Calculated properties

Calculations on Mn2MgAg2O6 in R-3, rhombohedral with r²SCAN+U shifted to the HSE06 gap yield a long-wavelength index of refraction of 2.44, an ε∞ of 5.97, a refractive index at a wavelength of 589 nm of 2.66, a Δn (long-wavelength limit) of 0.037, a birefringence value (Δn) at λ = 589 nm of 0.048 and a lowest photon energy with direct absorption coefficient α_dir ≥ 1 μm⁻¹ of 2.65 eV.

Calculations on PbNaCl3 in Cmcm, orthorhombic with r²SCAN+rVV10 shifted to the HSE06 gap yield a long-wavelength index of refraction of 1.93, an ε∞ of 3.72, a refractive index at a wavelength of 589 nm of 1.99, a Δn (long-wavelength limit) of 0.030, a birefringence value (Δn) at λ = 589 nm of 0.030 and an Abbe number (νd) of 23.

Calculations on GaInHgTe4 in I-4, tetragonal with r²SCAN shifted to the HSE06 gap + SOC yield a long-wavelength index of refraction of 3.14, an ε∞ of 9.84, a refractive index at a wavelength of 589 nm of 3.92, a Δn (long-wavelength limit) of 0.077, a birefringence value (Δn) at λ = 589 nm of 0.052 and a lowest photon energy with direct absorption coefficient α_dir ≥ 1 μm⁻¹ of 1.29 eV.

Calculations on V6CoBa7O21Cl4 in Cmcm, orthorhombic with r²SCAN+U shifted to the HSE06 gap yield a long-wavelength index of refraction of 1.96, an ε∞ of 3.86, a refractive index at a wavelength of 589 nm of 2.01, a Δn (long-wavelength limit) of 0.100, a birefringence value (Δn) at λ = 589 nm of 0.110 and an Abbe number (νd) of 27.

With r²SCAN+rVV10 shifted to the HSE06 gap, we obtain for AmNa3Cl6 in R3, rhombohedral a long-wavelength index of refraction of 1.62, an ε∞ of 2.63, a refractive index at a wavelength of 589 nm of 1.64, a Δn (long-wavelength limit) of 0.007, a birefringence value (Δn) at λ = 589 nm of 0.007 and an Abbe number (νd) of 44.

With r²SCAN+U shifted to the HSE06 gap, we obtain for MoCuF6 in P-1, triclinic a long-wavelength index of refraction of 1.75, an ε∞ of 3.08, a refractive index at a wavelength of 589 nm of 1.99, a Δn (long-wavelength limit) of 0.136, a birefringence value (Δn) at λ = 589 nm of 0.465 and a lowest photon energy with direct absorption coefficient α_dir ≥ 1 μm⁻¹ of 2.25 eV.

With r²SCAN+rVV10 shifted to the HSE06 gap, we obtain for niobium tetrachloride in C2/m, monoclinic a long-wavelength index of refraction of 2.24, an ε∞ of 5.00, a refractive index at a wavelength of 589 nm of 2.41, a Δn (long-wavelength limit) of 0.370, a birefringence value (Δn) at λ = 589 nm of 0.551 and a lowest photon energy with direct absorption coefficient α_dir ≥ 1 μm⁻¹ of 2.63 eV.

Calculations on NbNpBaO6 in P-31c, trigonal with r²SCAN shifted to the HSE06 gap yield a long-wavelength index of refraction of 1.99, an ε∞ of 3.94, a refractive index at a wavelength of 589 nm of 2.05, a Δn (long-wavelength limit) of 0.210, a birefringence value (Δn) at λ = 589 nm of 0.258 and an Abbe number (νd) of 16.